Simulation summary

Calculations on the H_i–Cl_O complex in monoclinic zirconium dioxide (P21/c) (charge -1, spin 1/2, on the O site with 3 Zr at a mean 2.09 Å, about C1 symmetry, nucleus: Zr with 6 O at 2.12 to 2.30 Å and 1 Cl at 2.47 Å, with the most spin) with hybrid DFT (HSE06) (remark: hardly checked against measurements for such a metal; much of the isotropic part may be the PAW potential's error; the isotropic part is numerically unsure by about 3 MHz; the orbital term is left out, and may be large; the isotropic part lacks core polarization) yield an a_iso(⁹¹Zr) of 75.6 MHz.